HfS$_2$Se$_2$Sn in #156, at 1 GPa by optB88-vdW (remark: without LO-TO splitting) -> ω$_{max}$(Γ) 319 1/cm
intermetallic Zn$_3$Bi$_2$ in #224 by DFT-PBE (remark: doubtful) -> mean density of states in a window of roughly ±0.2 eV centred on E$_F$ 0.285 states/eV per atom